| Crystal | Symmetry | System | Functional | Remark | Result |
|---|---|---|---|---|---|
| diamond cubic Si | Fd-3m | N on Si's site next to interstitial H, charge 0, C3v symmetry, local vibrational mode: the highest of 3, mainly a stretch of Si-H | r2SCAN | - | harmonic vibrational wavenumber 2262 cm-1; harmonic wavenumber for a supercell of 64 lattice sites with single-k-point sampling 2242 cm-1; harmonic wavenumber with deuterium substituted for the hydrogen atom of the defect 1624 cm-1; harmonic frequency with one ²⁸Si atom 1.47 Å from the defect's H replaced by ³⁰Si 2260 cm-1 |
| α-cristobalite SiO2(101) with a single-silanol density of 4.9 nm⁻² | - | band of the Si-O stretch of OH bonded to Hf and Si (mixed with the motion of the slab's own bonds; one mode per cell) at the reacting site before the step O-HfCl3* + H2S → O-HfCl2(SH)* + HCl (earlier: HfCl4 binds at O-H and loses Cl as HCl), 1.6 nm² per periodic cell | r2SCAN+rVV10 | such values missed their lab check in r2SCAN+rVV10; less sure, as it couples to atoms that were held | ω_harm 830 cm-1; harmonic wavenumber ν̃ of the deuterated analogue (D instead of H) 808 cm-1 |